Simulation summary

| Crystal | Symmetry | Method | Remark | Maximum zone-center phonon frequency (no LO-TO splitting) [cm-1] |
|---|---|---|---|---|
| Li2PbSn | F-43m | SevenNet-0 (machine-learned potential) | without LO-TO splitting | 176 |